Simulation summary

Crystal  Symmetry  Case  Method  Volume per atom [Å3/atom]
Mg2Pb2SnSe5  I4/mmm  at 4 GPa  PET-OMAD-S (machine-learned potential)  23.4